Computed values

rev-vdW-DF2 run on diethylzinc on clean Re(0001), coverage 0.95 per nm², reacted: split into ZnC2H5 (on Re) and C2H5 (on Re), 1 Zn-C bond opened (remark: the same calculation in r2SCAN+rVV10 missed its lab check) finished: E_ads for reactive adsorption from the gas phase (negative if exothermic) = -2.48 eV
DFT (r2SCAN) run on a-SiO2 (1 OH : 6 Si) with a single Ag interstitial, q = 0, average of the lowest-energy sites of the cells (remark: the glass is a bond-switching model) finished: QB(Ag) = 0.12 e, total magnetic moment = 1 Bohr magnetons
hybrid DFT (HSE06) run on β-gallia, pair made of substitutional sulfur on the oxygen site and the oxygen vacancy, most stable configuration of each charge state (remark: the pair may not be bound; not checked against measurements) finished: relaxation volume ΔV_rel of the +4 charge state, Fermi energy at the valence band edge = 15.8 Å^3, defect relaxation volume in charge state +4 at EF = E_CBM = 45.5 Å^3, linear strain dependence of the formation energy under in-plane biaxial tension on (001), defect charge +4, Fermi level pinned at the valence band edge = -90 meV/%, strain derivative of the defect formation energy under uniaxial tension along [100], charge state +4, Fermi level at the VBM = 53 meV/%
ωB97X-D3(BJ) run on gaseous Ti(SiCl3)(CH3)Cl2 finished: μ = 2.70 D
r2SCAN ΔSCF run on α-aluminium oxide in R-3c, no. 167, pair made of substitutional germanium on the aluminum site and substitutional hafnium on the aluminum site, charge -2, atom: Hf with 6 O at 1.98 to 2.21 Å, part of the defect (remark: such values missed their lab check, which had only other elements; the frozen core may make Hf's shifts 10 to 20% too large) finished: Hf 4f BE shift due to initial-state effects, relative to the Hf-on-Al defect at q = +1 = -2.42 eV
ωB97M-V/SMD//B3LYP-D4 run on the aqueous cleavage of the Si-N bond of Si(OH)3-NHSi(NH2)3 (a cluster model of silicon nitride) by acid hydrolysis with H3O⁺, 3 further explicit waters, etchant at 1 mol/L, associative path (remark: this method missed its lab check) finished: electronic energy ΔE of the product complex referenced to the free reactants = -125.2 kJ mol⁻¹
HSE06-D3(BJ)//r2SCAN+rVV10 run on H-covered Si(100)-(2×1) at 1 ML (one H per dimer atom), reaction Si-H* + NiCp2 → Si-Ni(C5H5)* + CpH (ligand exchange on a hydrogen-ended surface), 1.18 nm² surface cell (remark: not checked against measurements; includes a rearrangement after desorption) finished: desorption energy E_des (gaseous product) = -0.03 eV
ωB97M-V//ωB97X-D3(BJ) run on the gas-phase protolysis Ta(OH)2I3 + H2O → Ta(OH)3I2 + HI finished: Eckart tunneling coefficient of the highest-lying transition state at 100 °C = 1, Eckart tunneling coefficient of the highest-lying transition state at 200 °C = 1, Eckart tunneling coefficient of the highest-lying transition state at 300 °C = 1, Eckart tunneling coefficient of the highest-lying transition state at 400 °C = 1
DFT (r2SCAN) run on Ga-Zn-O in the amorphous phase (Ga:Zn at. ratio 1:5), O atom (bonded to 1 Ga and 3 Zn; 2.81 Å from the defect) at an O vacancy with one H 2.4 Å away (charge -1; as H on metal; the missing O was bonded to 4 Zn; the metals nearest to the vacant site are Zn at 1.6 Å, Zn at 1.6 Å, Zn at 1.8 Å, Zn at 2.3 Å and Zn at 3.2 Å) (remark: not checked against measurements; a learned potential made the glass; the structure isn't a minimum in HSE06; it may ionize in a larger cell; metals trap two of the electrons, and in HSE06 such forms are almost never as stable as charge +1; without the cell's charged background, about 0.2 eV higher per unit of positive charge; with the core hole its sign may differ) finished: O 1s XPS binding energy shift (initial-state approximation) referenced to the mean of all O sites in the defect-free film = -0.32 eV, defect-induced initial-state shift in the O 1s binding energy of the same atom = 0.06 eV
ωB97M-V//r2SCAN+rVV10 run on EtOH adsorbed on β-Si3N4(10-10) with 4.5 NH2 and 4.5 NH per nm², coverage 0.76 per nm², intact (remark: not checked against measurements) finished: adsorption energy (negative if bound) = -0.74 eV
optB86b-vdW on r2SCAN geometries run on titanium diboride (TiB2) in P6/mmm, no. 191, substitutional iridium on the titanium site, rich limits from the elemental reference phases or the onset of spontaneous vacancy formation, neglecting secondary compound phases (remark: not checked against measurements; may not be converged with the cell's size) finished: defect formation energy of dissolved Ir, Ti-rich chemical potentials, bulk Ir reference = 5.11 eV, defect formation energy of dissolved Ir, B-rich chemical potentials, bulk Ir reference = 1.82 eV
r2SCAN+rVV10 run on SiO2(101) (α-cristobalite, 4.9 single silanols/nm²), band of the skeletal bend at CH bonded to two C and O (mixed with the skeletal bend at Hf bonded to five O; rock of CH3 bonded to C; the higher in wavenumber of 2 such; 4 modes per cell) at the reacting site after the step O-H* + Hf(OiPr)4 → O-Hf(OiPr)3* + iPrOH, cell area 1.6 nm² (remark: the product may have lower forms) finished: relative weight of the specified vibration in the band = 33 %
ωB97M-V/SMD//B3LYP-D4 run on aqueous-phase Si–Sb bond cleavage of SiH2(OH)–SbH2 by the NH2O⁻ anion (cluster model of Si doped with Sb), with 3 extra explicit water molecules and 1 M etchant, via an associative route (remark: this method missed its lab check) finished: Gibbs energy of activation at 25 °C taken as the largest increase from the reactants or any preceding minimum = 35.4 kJ mol⁻¹, log10(k_Eyring/s⁻¹) per bond at 25 °C with 1 mol/L etchant = 6.6
HSE06 on r2SCAN geometries run on amorphous indium gallium zinc oxide with an atomic ratio of In:Ga:Zn = 3:2:1, O atom (bonded to 4 In at 2.10 to 2.33 Å), defect-free, melt-quenched sample 6 (remark: such values missed their lab check; a learned potential made the glass; the sign means little, as η is near 1) finished: ¹⁷O quadrupolar coupling constant C_Q = -2.13 MHz
DFT (r2SCAN) run on In-Zn-O in the amorphous phase (In:Zn at. ratio 1:1), In atom (bonded to 6 O at 2.11 to 2.40 Å), defect-free, melt-quenched sample 5 (remark: such values missed their lab check, which had only other elements; a learned potential made the glass) finished: quadrupole coupling constant C_Q of ¹¹⁵In = -207 MHz, electric field gradient asymmetry parameter = 0.60
HSE06 on r2SCAN geometries run on In-Ga-O in the amorphous phase (In:Ga at. ratio 2:1), Ga atom (bonded to 5 O; 3.49 Å from the defect) at an O vacancy holding one H (charge +1; as H on metal; the missing O was bonded to 2 In and 1 Ga; nearest metals Ga at 1.9 Å, In at 2.3 Å, In at 2.6 Å, In at 3.2 Å and In at 3.4 Å) (remark: such values missed their lab check; a learned potential made the glass) finished: C_Q (e²qQ/h) of ⁷¹Ga = -10.1 MHz